First-principles data

When ScCuP2 in Fmm2 is calculated with r2SCAN meta-GGA, the Sc 3d orbital occupancy per atom is 1.9, the EF-referenced center of mass of the occupied Sc 3d partial DOS is -2.91 eV, the Cu 3d orbital occupancy per atom is 9.7, the EF-referenced center of mass of the occupied Cu 3d partial DOS is -3.59 eV, the P 3p orbital occupancy per atom is 3.8 and the EF-referenced center of mass of the occupied P 3p partial DOS is -3.96 eV.

When Sr2AgSn2 in C2/m is calculated with r2SCAN meta-GGA, the bulk modulus B0 is 41 GPa.

We ran r2SCAN meta-GGA on HfPd2Au6 in C2/m and found that its avg. Bader vol. (Hf) is 12.2 Å3, its avg. Bader vol. (Pd) is 16.2 Å3 and its avg. Bader vol. (Au) is 18.3 Å3.

We ran r2SCAN shifted to the HSE06 gap on Gd6WO12 in R-3 and found that its direct absorption edge (α = 1 μm⁻¹) is 4.47 eV, its theoretical absorption onset energy minus bandgap is 0.07 eV, its direct absorption edge (α = 10 μm⁻¹) is 5.03 eV, its direct absorption coefficient at 589 nm is 0.00 per μm and its theoretical maximum power conversion efficiency of a 0.5 μm thick solar cell from direct absorption is 0.0 %.

We ran HSE06 hybrid DFT on ScCmGe2O7 in C2 and found that its theoretical minimum direct band gap is 4.97 eV and its theoretical band gap including spin-orbit coupling is 4.35 eV.

We ran r2SCAN+U+rVV10 shifted to the HSE06 gap on CsMgTiI6 in C2 and found that its long-wavelength refractive index is 1.94, its ε_inf is 3.75, its 589 nm refractive index is 2.04, its static electronic birefringence is 0.042, its double refraction for 589 nm light is 0.066 and its direct absorption edge (α = 1 μm⁻¹) is 2.71 eV.

When Hf2CrCo3 in R-3m is calculated with r2SCAN meta-GGA, the imaginary part of the interband dielectric function at 0.5 eV is 67, the imaginary part of the interband dielectric function at 0.75 eV is 50, the imaginary part of the interband dielectric function at 1 eV is 42, the imaginary part of the interband dielectric function at 1.25 eV is 35, the imaginary part of the interband dielectric function at 1.5 eV is 33 and the imaginary part of the interband dielectric function at 2 eV is 31.

When MgVRh2 in P4/mmm is calculated with r2SCAN meta-GGA (remark: With all its spins parallel, the crystal lies 6.9 meV per spin above this order in r2SCAN, which is far more than in the model. So its spins don't follow the model, and none of these values can be relied on), the ΘCW is 432 K.

We ran r2SCAN meta-GGA on Y6AsSe5 in C2/m and found that its imaginary part of the interband dielectric function at 3 eV is 1.6 and its imaginary part of the interband dielectric function at 5 eV is 6.8.

When Ba5Ta2O9Cl2 in P63/mmc is calculated with r2SCAN meta-GGA, the Cl 3p orbital occupancy per atom is 5.8 and the Cl 3p-band center vs. VBM (occupied states) is -2.34 eV.

We ran r2SCAN+rVV10 on NpIBr3 in Pmma and found that its enthalpy of formation is -1.5 eV atom⁻¹.

We ran r2SCAN meta-GGA on Li5NbO5 in C2/c and found that its Eg (r2SCAN, no SOC) is 4.45 eV.

When Hf2TiNi4Sb4 in I-42m is calculated with r2SCAN meta-GGA, the bulk-to-shear modulus ratio is 1.72, the P-wave velocity VP is 4.97 km s⁻¹, the transverse sound velocity is 2.84 km s⁻¹, the vm is 3.16 km s⁻¹, the Debye temperature (ΘD) is 350 K and the minimum lattice thermal conductivity is 0.82 W m-1 K-1.

We ran r2SCAN meta-GGA on NbRhGa in P-62m and found that its volume is 15 Å³ per atom.

We ran r2SCAN meta-GGA on IrSiS in P21 and found that its hole effective mass along the b axis is 0.44 m_0, its effective mass of holes at 6° to the c-axis is 0.54 m_0 and its valence-band hole effective mass at an angle of 6° to the reciprocal axis a* is 1.3 m_0.

When La4AgAl3 in P4/mmm is calculated with r2SCAN meta-GGA, the real part of the relative permittivity at 633 nm is -8.0 and the imaginary part of the dielectric constant at a wavelength of 633 nm is 24.